Calculated properties

CsRbSnI6 [F-43m] by PBEsol+D3(BJ) → computed bandgap energy 0.00 eV
CdI2-type PtO2, sheet, 3 layers thick by rev-vdW-DF2 → ionization potential 7.20 eV
B1 CsCl, neutral Cl vacancy (V_Cl), 32-atom host supercell by PBEsol0 → computed widest gap in the density of states around E_F 4.876 eV, computed E_LUMO − E_HOMO 1.298 eV, total magnetic moment per cell 1 Bohr magnetons, largest local magnetic moment (spin contribution) 0.010 Bohr magnetons; vs experimental value: undoped CsCl (CsCl type, Pm-3m): band gap 8.3 eV (mostly low-temperature values)
PbSnSTe [R3m], (11-20)-oriented surface, 11.0 Å thick film by LDA → E_vac − E_CBM 4.24 eV